First-principles data

Within rev-vdW-DF2//r²SCAN+rVV10, bis(ethylbenzene)molybdenum adsorbed on a full inhibitor layer of trimethoxy(propyl)silane (bound by Si(nPr)(OMe)3 + H* → SiC5H13O2* + CH4O; 2.8 per nm²) on amorphous SiO2 surface with an OH density of 4.1 nm⁻² (1.45 nm² surface unit cell) (remark: not checked against measurements; one patch of a glass that a learned potential made; the slab has a lower form) is found to have a ΔE_ads for the molecularly adsorbed state (negative = stable) of -0.63 eV.

(cyclopentadienyl)tris(dimethylamido)hafnium adsorbed on β-Si3N4(0001) with surface group densities of 6.0 nm⁻² (OH) and 6.0 nm⁻² (NH) (1.50 nm² surface unit cell) was studied in optB88-vdW//r²SCAN+rVV10 (remark: not checked against measurements; the slab has a lower form), where its ΔE_ads for the molecularly adsorbed state (negative = stable) equals -0.89 eV.

Bis(acetylacetonato)dioxomolybdenum adsorbed on a full inhibitor layer of aniline (bound by aniline → C6H6N* + ½ H2; 2.0 per nm²) on W (110), bare (1.48 nm² surface unit cell) was studied in r²SCAN+rVV10 (remark: not checked against measurements), where its ΔE_ads for the molecularly adsorbed state (negative = stable) equals -4.54 eV.

MoO2Cl2 adsorbed on a full inhibitor layer of hexafluoroacetylacetone (enol) (bound by Hhfac + OH* → C5HO2F6* + H2O; 2.7 per nm²), less one molecule per cell, on amorphous Al2O3 with 7.2 OH per nm² (1.11 nm² cell) was studied in ωB97M-V//r²SCAN+rVV10 (remark: not checked against measurements; one patch of a glass that a learned potential made; the slab has a lower form), where its ΔE_ads for the molecularly adsorbed state (negative = stable) equals -0.74 eV.

Within rev-vdW-DF2//r²SCAN+rVV10, dicarbonyl(cyclopentadienyl)(ethyl)ruthenium adsorbed on amorphous HfO2 surface with an OH density of 6.7 nm⁻² (1.19 nm² surface unit cell) (remark: not checked against measurements; one patch of a glass that a learned potential made) is found to have a ΔE_ads for the molecularly adsorbed state (negative = stable) of -0.86 eV.

(cyclopentadienyl)tris(dimethylamido)hafnium adsorbed on a full inhibitor layer of 2,2,6,6-tetramethyl-3,5-heptanedione (enol) (bound by Hthd → C11H19O2* + ½ H2; 1.9 per nm²) on Ru (0001), bare (1.57 nm² surface unit cell) was studied in rev-vdW-DF2//r²SCAN+rVV10 (remark: not checked against measurements), where its ΔE_ads for the molecularly adsorbed state (negative = stable) equals -0.60 eV.

MoO2Cl2 adsorbed on a full inhibitor layer of thiophene (bound by thiophene → C4H3S* + ½ H2; 3.9 per nm²) on bare TiN(100) slab (1.78 nm² surface unit cell) was studied in r²SCAN+rVV10 (remark: not checked against measurements; its electronic state is in doubt), where its ΔE_ads for the molecularly adsorbed state (negative = stable) equals -1.89 eV.

Within optB88-vdW//r²SCAN+rVV10, tetrakis(dimethylamido)hafnium adsorbed on a full inhibitor layer of (dimethylamino)trimethylsilane (bound by SiMe3(NMe2) → SiC5H14N* + ½ H2; 2.0 per nm²) on Mo (110), bare (1.54 nm² surface unit cell) (remark: not checked against measurements) is found to have a ΔE_ads for the molecularly adsorbed state (negative = stable) of -0.78 eV.

Tetrakis(tert-butoxo)hafnium adsorbed on a full inhibitor layer of butylphosphonic acid (bound by BuPO3H2 → PC4H10O3* + ½ H2; 5.4 per nm²), less one molecule per cell, on Cu (111), bare (1.48 nm² surface unit cell) was studied in optB88-vdW//r²SCAN+rVV10 (remark: not checked against measurements; the reference layer relaxed to a lower form), where its ΔE_ads for the molecularly adsorbed state (negative = stable) equals -1.11 eV.

Within rev-vdW-DF2//r²SCAN+rVV10, H2 adsorbed on amorphous Ta2O5 surface with 4.7 OH groups per nm² on which MoCl5 has dissociated into adsorbed MoCl4 and Cl (one O atom moves from the surface to Mo as the product relaxes) (1.27 nm² surface unit cell) (remark: not checked against measurements; one patch of a glass that a learned potential made; the precursor's own reaction is doubtful; the reference surface relaxed to a lower form; the slab has a lower form) is found to have a ΔE_ads for the molecularly adsorbed state (negative = stable) of -0.07 eV.

Within optB88-vdW//r²SCAN+rVV10, RuO4 adsorbed on bare NiSi(010) slab cut from the Pnma cell with b as its shortest edge (1.13 nm² surface unit cell) (remark: not checked against measurements; the adsorbed molecule has a nearly broken bond; the slab has a lower form) is found to have a ΔE_ads for the molecularly adsorbed state (negative = stable) of -6.86 eV.

Within rev-vdW-DF2//r²SCAN+rVV10, aniline adsorbed on a-Si2N2O with NH2, OH and NH surface densities of 1.7, 3.4 and 3.4 nm⁻² (1.18 nm² surface unit cell) (remark: not checked against measurements; one patch of a glass that a learned potential made; the slab has a lower form) is found to have a ΔE_ads for the molecularly adsorbed state (negative = stable) of -0.75 eV.